Calculated properties

With RPBE//rev-vdW-DF2, we obtain for the reaction MoCp(CO)2(NO)* → Mo(CO)2(NO)* + (Cp)* on Mo(321) precovered with 10.8 O per nm² (1.67 nm² cell) (remark: the surface itself rearranges; the layer rearranges into a higher form than its reference, and a lower one may exist; only an estimate, as no saddle converged) a barrier height from the adsorbed reactant to the transition state of 2.17 eV and an Ea,app (from the gas-phase reactant) of 2.18 eV. With RPBE//rev-vdW-DF2, we obtain for the surface reaction HCOOH(ads) → CHOH(ads) + O(ads) on Cp-covered Ir(211) (1.6 Cp nm⁻²) (1.82 nm² cell) a barrier height from the adsorbed reactant to the transition state of 0.66 eV and a reverse reaction barrier with respect to separately adsorbed products of 1.24 eV. Calculations on RhCl(PF3)2* → RhCl(PF3)* + PF3* on Rh(211) precovered with 5.6 Al atoms/nm² (1.78 nm² cell) with RPBE//rev-vdW-DF2 (remark: an adsorbed state may be short-lived; it may split as it lands) yield a barrier height from the adsorbed reactant to the transition state of 0.51 eV.